Computed values

Within PBE0-D3(BJ), gaseous Ge(NMe2)3(OiPr) is found to have a shortest centre–ligand Ge–N bond length of 1.811 angstrom, a longest Ge–N coordination distance at the Ge center of 1.827 angstrom, a Ge-O bond length (central atom to ligand) of 1.774 angstrom, a q(Ge) of the central atom, IAO of 1.39 e and a Bader charge of the central Ge atom of 2.27 e.

gaseous Ge(NCO)4⁻ (doublet, anion of: tetrakis(isocyanato)germane) was studied in ωB97X-D3(BJ), where its length of the shortest bond between central Ge and ligand N equals 1.870 angstrom, its longest Ge(center)–N(ligand) distance equals 2.020 angstrom, its minimum N-Ge-N angle equals 94 ° and its θ_max(N–Ge–N) equals 166 °.